Calculated properties

With MACE-MPA-0 (machine-learned potential), we obtain for CrB-type CoY a ΔH_f of -0.20 eV per atom.

Calculations on the zirconium ruthenium silicide Zr₂RuSi₃ (P6₃/mmc) with HISS yield a density of states within about 0.4 eV of the Fermi energy of 0.434 states/eV per atom.

With PBEsol, we obtain for the zinc indium selenide ZnIn₂Se₄ (P4̄2m) a ρ_calc of 5.456 g/cm3, a nearest-neighbor distance averaged over all atoms of 2.504 Å, an a-axis length of 5.744 Å, a c-axis lattice parameter of 5.635 Å and an average nearest-neighbor distance at the 4-coordinate Zn site of 2.465 Å. Experimentally, ZnIn2Se4 (defect chalcopyrite, I-4) has a density of 5.44 g/cm³.

Calculations on NbSn2S5Se (P3m1) with rev-vdW-DF2 yield a volume of 22.1 Å^3/atom.